First-principles data

Q: What does r2SCAN give for Li7CuSi2 in Pnma?
A: The C11 is 86.6 GPa, the C12 is 4.9 GPa, the C13 is 23.6 GPa, the C22 is 86.9 GPa, the C23 is 12.9 GPa and the C33 is 87.0 GPa.

Task: estimate the r2SCAN+rVV10 result for Bi₄Hg₃Sb₂ in P1̄, #2.
Answer: C45 0.3 GPa, C46 -0.2 GPa and C56 0.1 GPa

Q: What does r2SCAN give for ZrInCuSe₂S in Cmcm, #63?
A: The C44 is 17.1 GPa, the C55 is 31.2 GPa and the C66 is 23.0 GPa.

Q: What does r2SCAN give for InTa₄GeC₂ in P6̄m2, #187?
A: The C11 is 294 GPa, the C12 is 126 GPa, the C13 is 171 GPa, the C33 is 297 GPa and the C44 is 148 GPa.